DFT results

| compound | method | electron barrier from the lower sheet into the upper [eV] |
|---|---|---|
| bilayer with molybdenum diselenide on top of hafnium nitride chloride | r2SCAN+rVV10 with HSE06 band edges | 0.307 |